Within DFT (r2SCAN), ScZr4N4 (C2/m, #12) is found to have a volume of 13.3 Å³ per atom. CaPd6BAs (F-43m, #216) was studied in DFT (r2SCAN), where its volume equals 15.3 Å³ per atom.